Q: What does r2SCAN+rVV10 give for HgZn3Te4 (space group P-43m)?
A: The volume is 30 Å3/atom.

Task: estimate the r2SCAN result for SrGa2Al2 (space group I4/mmm).
Answer: volume 21 Å3/atom

Q: What does HSEsol give for Cd7MgTe8 (space group F-43m)?
A: The volume is 34 Å3/atom.

Task: estimate the r2SCAN+rVV10 result for Ti2ZrCaO7 (space group P-1).
Answer: volume 11 Å3/atom